DFT results

Sr2Ni3CuSb4 (P-4m2) by r²SCAN -> bare conduction-electron plasma energy Ep 4.03 eV, lowest of the three principal unscreened plasma energies 3.31 eV, ħω of the lowest plasmon 14.16 eV, −Re(ε)/Im(ε) at a wavelength of 633 nm 0.17, percentage of solar radiation absorbed by an opaque slab 46 %, daylight transmission at 10 nm thickness 51 %
CaMgAu4 (C2/m) by r²SCAN -> bare conduction-electron plasma energy Ep 5.88 eV, lowest of the three principal unscreened plasma energies 5.01 eV, ħω of the lowest plasmon 10.12 eV, −Re(ε)/Im(ε) at a wavelength of 633 nm 0.43, percentage of solar radiation absorbed by an opaque slab 33 %, daylight transmission at 10 nm thickness 28 %
Hf₃ZrN (No. 71) by r²SCAN -> bare conduction-electron plasma energy Ep 3.29 eV, ħω of the lowest plasmon 17.05 eV, −Re(ε)/Im(ε) at a wavelength of 633 nm 0.15, percentage of solar radiation absorbed by an opaque slab 42 %, daylight transmission at 10 nm thickness 27 %, hyperbolic spectral bandwidth Δ(ħω) 0.00 eV
CaRuO₃ (No. 167) by r²SCAN -> bare conduction-electron plasma energy Ep 2.60 eV, ħω of the lowest plasmon 1.34 eV, transparency bandwidth above the plasmon resonance 0.41 eV, percentage of solar radiation absorbed by an opaque slab 67 %, daylight transmission at 10 nm thickness 69 %, hyperbolic spectral bandwidth Δ(ħω) 0.00 eV
Zr₃TaSi₂ (No. 42) by r²SCAN -> bare conduction-electron plasma energy Ep 3.15 eV, lowest of the three principal unscreened plasma energies 2.03 eV, ħω of the lowest plasmon 18.31 eV, percentage of solar radiation absorbed by an opaque slab 44 %, daylight transmission at 10 nm thickness 23 %, hyperbolic spectral bandwidth Δ(ħω) 0.00 eV
NbPd2Au (Pm) by r²SCAN -> bare conduction-electron plasma energy Ep 3.96 eV, lowest of the three principal unscreened plasma energies 2.67 eV, ħω of the lowest plasmon 20.98 eV, percentage of solar radiation absorbed by an opaque slab 42 %, daylight transmission at 10 nm thickness 15 %, hyperbolic spectral bandwidth Δ(ħω) 0.00 eV
BaPdScS₃ (No. 63) by r²SCAN -> bare conduction-electron plasma energy Ep 1.85 eV, lowest of the three principal unscreened plasma energies 0.91 eV, ħω of the lowest plasmon 1.29 eV, transparency bandwidth above the plasmon resonance 0.00 eV, percentage of solar radiation absorbed by an opaque slab 71 %, daylight transmission at 10 nm thickness 65 %
Ba2Pd4PtBi3 (P-4m2) by r2SCAN+rVV10 -> bare conduction-electron plasma energy Ep 3.91 eV, lowest of the three principal unscreened plasma energies 2.36 eV, ħω of the lowest plasmon 10.75 eV, −Re(ε)/Im(ε) at a wavelength of 633 nm 0.13, percentage of solar radiation absorbed by an opaque slab 45 %, daylight transmission at 10 nm thickness 40 %
IrPtGa₄ (No. 141) by r²SCAN -> bare conduction-electron plasma energy Ep 6.51 eV, ħω of the lowest plasmon 15.21 eV, −Re(ε)/Im(ε) at a wavelength of 633 nm 2.1, percentage of solar radiation absorbed by an opaque slab 26 %, daylight transmission at 10 nm thickness 49 %, hyperbolic spectral bandwidth Δ(ħω) 0.00 eV
Ni₄Pt₃ (No. 139) by r²SCAN -> bare conduction-electron plasma energy Ep 6.46 eV, lowest of the three principal unscreened plasma energies 5.40 eV, −Re(ε)/Im(ε) at a wavelength of 633 nm 0.89, percentage of solar radiation absorbed by an opaque slab 25 %, daylight transmission at 10 nm thickness 22 %, hyperbolic spectral bandwidth Δ(ħω) 0.00 eV
LaNi4Ir (Cmmm) by r²SCAN -> bare conduction-electron plasma energy Ep 3.82 eV, lowest of the three principal unscreened plasma energies 3.21 eV, −Re(ε)/Im(ε) at a wavelength of 633 nm 0.26, percentage of solar radiation absorbed by an opaque slab 36 %, daylight transmission at 10 nm thickness 19 %, hyperbolic spectral bandwidth Δ(ħω) 0.00 eV
La₂IrZn₇ (No. 115) by r²SCAN -> bare conduction-electron plasma energy Ep 4.09 eV, lowest of the three principal unscreened plasma energies 2.63 eV, ħω of the lowest plasmon 12.79 eV, −Re(ε)/Im(ε) at a wavelength of 633 nm 0.52, percentage of solar radiation absorbed by an opaque slab 33 %, daylight transmission at 10 nm thickness 30 %
MnPt₅Cu₂ (No. 139) by r²SCAN -> bare conduction-electron plasma energy Ep 4.63 eV, lowest of the three principal unscreened plasma energies 3.91 eV, ħω of the lowest plasmon 22.86 eV, −Re(ε)/Im(ε) at a wavelength of 633 nm 0.48, percentage of solar radiation absorbed by an opaque slab 32 %, daylight transmission at 10 nm thickness 19 %
La6Ir2PtAu3 (C2/m) by r²SCAN -> bare conduction-electron plasma energy Ep 3.55 eV, lowest of the three principal unscreened plasma energies 3.41 eV, ħω of the lowest plasmon 2.35 eV, transparency bandwidth above the plasmon resonance 0.00 eV, −Re(ε)/Im(ε) at a wavelength of 633 nm 1.0, percentage of solar radiation absorbed by an opaque slab 43 %
Y₂Ag₂Zn₁₅ (No. 166) by r²SCAN -> bare conduction-electron plasma energy Ep 4.30 eV, lowest of the three principal unscreened plasma energies 3.97 eV, ħω of the lowest plasmon 11.84 eV, −Re(ε)/Im(ε) at a wavelength of 633 nm 0.09, percentage of solar radiation absorbed by an opaque slab 33 %, daylight transmission at 10 nm thickness 20 %
Zr₂Be₁₇ (No. 166) by r²SCAN -> bare conduction-electron plasma energy Ep 4.21 eV, ħω of the lowest plasmon 18.85 eV, percentage of solar radiation absorbed by an opaque slab 44 %, daylight transmission at 10 nm thickness 25 %, hyperbolic spectral bandwidth Δ(ħω) 0.00 eV, average interband ε₂ between 800 and 2500 nm 30